Calculations on hexafluorobutadiene adsorbed on bare Ti(0001) (molecular adsorbate, areal density 0.84 nm⁻²) with rev-vdW-DF2 (remark: the program warned about an electronic state; at best metastable, as a reacted form is lower in r2SCAN+rVV10) yield a d_min(F_ads-Ti_surf) of 2.23 Å. With r²SCAN+rVV10, we obtain for XeF2 on the TiN(111) surface passivated by 1 ML of oxygen in the next nitrogen lattice sites, a third of it O-H groups and the rest bare O (coverage 1.08 per nm², reacted: split into Xe (unbound) and 2 × F (on Ti), 2 Xe-F bonds opened) (remark: an idealized termination) a d_min(F_ads-Ti_surf) of 1.80 Å and a minimum H-bond length, surface O-H···F (H···acceptor distance) of 1.83 Å. With r²SCAN+rVV10, we obtain for SiF4/chlorinated rutile-TiO2(110) (Cl_t 2.6 nm⁻², Cl_br 2.6 nm⁻²) (molecular adsorbate, areal density 0.87 nm⁻²) (remark: at best metastable, as a reacted form is lower in r2SCAN+rVV10) a d_min(F_ads-Ti_surf) of 2.39 Å and a largest Si-F bond length change upon adsorption of 0.023 Å. Calculations on CH2F2 adsorbed on a bare TiSi2 (C54) (001) slab (molecular adsorbate, areal density 0.64 nm⁻²) with r²SCAN+rVV10 (remark: the thin slab distorts; the surface is metastable, as it has a lower form) yield a d_min(F_ads-Ti_surf) of 2.22 Å, a largest C-F bond length change upon adsorption of 0.055 Å and a largest C-H bond length change upon adsorption of -0.003 Å.